First-principles data

Calculations on a dilute O solute on N's site in Al3TiN4 (Pm-3m) with DFT (r2SCAN) (remark: with a chemical potential of -2.84 eV for the replaced atom) yield a heat of solution ΔH_sol from the pure element of -3.84 eV.
With DFT (r2SCAN), we obtain for an isolated Ni solute atom in FeSi-type CoSi (remark: it replaces Co; with a chemical potential of -0.71 eV for the replaced atom) a heat of solution ΔH_sol from the pure element of -0.81 eV.
With DFT (r2SCAN), we obtain for a dilute Mn solute in HfNi4P2 (P42/mnm) (remark: it replaces Hf; with a chemical potential of -2.46 eV for the replaced atom) a heat of solution ΔH_sol from the pure element of -0.31 eV.
With DFT (r2SCAN), we obtain for an isolated Se solute atom in fcc Ir (#225) (remark: it replaces Ir) a heat of solution ΔH_sol from the pure element of 2.77 eV, a solution energy at the solubility limit of 3.40 eV, a misfit volume ΔV of 3.0 Å³ per solute atom and a binding energy Eb of the most strongly bound adjacent solute–vacancy pair of 0.80 eV.
With r²SCAN+rVV10, we obtain for a dilute Si solute in InBi (P4/nmm) (remark: it replaces In; with a chemical potential of -0.05 eV for the replaced atom) a heat of solution ΔH_sol from the pure element of 1.00 eV.
With DFT (r2SCAN), we obtain for dilute B_Si in Ir₂Si (#62) (remark: with a chemical potential of -1.7 eV for the replaced atom) a heat of solution ΔH_sol from the pure element of 0.27 eV.
Calculations on an isolated Zr solute atom in Ni₃Sn₄ (#12) with DFT (r2SCAN) (remark: it replaces Sn; with a chemical potential of 0.0 eV for the replaced atom) yield a heat of solution ΔH_sol from the pure element of -0.66 eV.
Calculations on a dilute Ti solute in antiperovskite Mn3CuN (Pm-3m) with DFT (r2SCAN) (remark: it replaces Mn; with a chemical potential of -0.18 eV for the replaced atom) yield a heat of solution ΔH_sol from the pure element of -1.28 eV.
With DFT (r2SCAN), we obtain for a dilute Cu solute in D019 Mn3Ga (P63/mmc) (remark: it replaces Ga; with a chemical potential of -0.61 eV for the replaced atom) a heat of solution ΔH_sol from the pure element of 0.02 eV.
Calculations on a dilute Si solute in Cr6CN2 (P-31m) with DFT (r2SCAN) (remark: it replaces Cr; with a chemical potential of 0.0 eV for the replaced atom) yield a heat of solution ΔH_sol from the pure element of 1.12 eV.
With DFT (r2SCAN), we obtain for an isolated W solute atom in Y₃Rh₂Si₃ (#63) (remark: it replaces Rh; with a chemical potential of -1.49 eV for the replaced atom) a heat of solution ΔH_sol from the pure element of 0.79 eV.
Calculations on an isolated Al solute atom in SrPdIn₄ (#63) with DFT (r2SCAN) (remark: it replaces In; with a chemical potential of -0.16 eV for the replaced atom) yield a heat of solution ΔH_sol from the pure element of -0.07 eV.
With DFT (r2SCAN), we obtain for a dilute Co solute in Zr3CuO (Cmcm) (remark: it replaces Cu; with a chemical potential of -0.34 eV for the replaced atom) a heat of solution ΔH_sol from the pure element of -0.58 eV.
Calculations on an isolated Ga solute atom in Rh (#225) with DFT (r2SCAN) (remark: it replaces Rh) yield a heat of solution ΔH_sol from the pure element of -1.24 eV, a solution energy at the solubility limit of 0.22 eV, a misfit volume ΔV of 0.2 Å³ per solute atom and a binding energy Eb of the most strongly bound adjacent solute–vacancy pair of 0.00 eV.
With DFT (r2SCAN), we obtain for an isolated P solute atom in beta-NiAl (remark: it replaces Al; with a chemical potential of -1.14 eV for the replaced atom) a heat of solution ΔH_sol from the pure element of 0.01 eV.
With DFT (r2SCAN), we obtain for an isolated Sn solute atom in L21 ScPd₂Ga (remark: it replaces Ga; with a chemical potential of -0.79 eV for the replaced atom) a heat of solution ΔH_sol from the pure element of -0.75 eV.